Calculated properties

Compound, Space group, Case, Method, Remark, ⁹¹Zr principal hyperfine coupling constant of smallest magnitude [MHz], ⁹¹Zr hyperfine interaction tensor eigenvalue of second-largest magnitude [MHz], ⁹¹Zr hyperfine interaction tensor eigenvalue of greatest magnitude [MHz]
monoclinic zirconium oxide, -, "H_i-F_i associate, charge -1, spin 1/2, about C1 symmetry, nucleus: Zr with 7 O at 2.05 to 2.28 Å, 5.74 Å from the atom with the most spin", HSE06 hybrid DFT, "hardly checked against measurements for such a metal; this charge is never the stable one; much of the isotropic part may be the PAW potential's error; the isotropic part is numerically unsure by about 3 MHz; the orbital term is left out, and may be large; the isotropic part lacks core polarization", -5.25, -6.03, -6.33
hafnium zirconate, Pc, "point defect V_Hf, polar orthorhombic phase, Hf and Zr in alternate (001) planes, charge -3, spin 1/2, about C1 symmetry, nucleus: Zr with 7 O at 2.03 to 2.31 Å, 4.14 Å from the atom with the most spin", HSE06 hybrid DFT, this charge is never the stable one; the isotropic part is numerically unsure by about 3 MHz; the isotropic part lacks core polarization, -12.5, -12.7, -22.4